{"compound": "Cd2HfO4", "space_group": "C2/m", "system": "+2.25% biaxial strain in the (001) plane, other dimensions held", "method": "DFT (r2SCAN)", "calculated band gap [eV]": 2.08}
{"compound": "Ti₂Zr₂GeSi", "space_group": "P4mm, No. 99", "system": "+1% biaxial strain parallel to (001)", "method": "AM05", "calculated band gap [eV]": 0.00}
{"compound": "TlKGeCl₆", "space_group": "F-43m, No. 216", "system": "with the lattice vectors of CsKGeCl₆", "method": "DFT-PBEsol", "calculated band gap [eV]": 1.96}
{"compound": "W₂O₃", "space_group": "R-3c, No. 167", "method": "vdW-DF3-opt1", "calculated band gap [eV]": 0.00}
{"compound": "Hg₄CdSSeTe₃", "space_group": "Cm, No. 8", "method": "hybrid DFT (HSE06)", "calculated band gap [eV]": 0.00}
{"compound": "BiY₆O₁₂", "space_group": "R-3, No. 148", "system": "uniaxial strain ∥ [0001]: -0.8%", "method": "DFT (LDA)", "calculated band gap [eV]": 0.00}
{"compound": "In2GaAl2N5", "space_group": "R3m", "method": "DD-r2SCANH", "calculated band gap [eV]": 2.36}
{"compound": "Zn₂MgSe₂Te", "space_group": "Cm, No. 8", "method": "HISS", "calculated band gap [eV]": 1.81}
{"compound": "Tl₂CaI₄", "space_group": "C2/m, No. 12", "system": "at a pressure of 3 GPa", "method": "OFR2", "calculated band gap [eV]": 2.60}
{"compound": "Sn₆AuNi₅", "space_group": "R-3, No. 148", "system": "-0.75% biaxial strain parallel to (0001)", "method": "PBEsol+DMFT", "calculated band gap [eV]": 0.00}
{"compound": "PbAg₂SrCl₆", "space_group": "R-3, No. 148", "system": "at a pressure of 4.5 GPa", "method": "HISS", "calculated band gap [eV]": 4.83}
{"compound": "TiCdLiNaO₄", "space_group": "I-4, No. 82", "system": "-3% biaxial strain parallel to (001)", "method": "M08-SO", "calculated band gap [eV]": 6.93}
{"compound": "Ni₄CoMn", "space_group": "Pmmm, No. 47", "method": "r2SCAN+rVV10", "calculated band gap [eV]": 0.00}
{"compound": "AuSc₂O₂", "space_group": "I4/mmm, No. 139", "method": "DFT-PBEsol", "calculated band gap [eV]": 0.00}
{"compound": "smithsonite (ZnCO3)", "space_group": "R-3c", "system": "at 4.5 GPa", "method": "MVS", "calculated band gap [eV]": 4.80}
{"compound": "SnCl₃", "space_group": "R-3, No. 148", "method": "DFT (LDA)", "calculated band gap [eV]": 2.51}